DFT results

compound & symmetry & functional & density ρ [g/cm3] & signed distance to the hull of all other phases (positive above) [meV/atom] & cohesive energy E_c [eV atom⁻¹] & measured \\
\hline
HgAlSiO4(OH) & Pnma & r²SCAN & 6.34 & 41 & 4.97 & - \\
Cu2CdSiS4 & C2/m & r2SCAN+rVV10 & 4.18 & 99 & 3.88 & Cu2CdSiS4 (orthorhombic, Pmn21): density = 4.27 g/cm³ (X-ray density) \\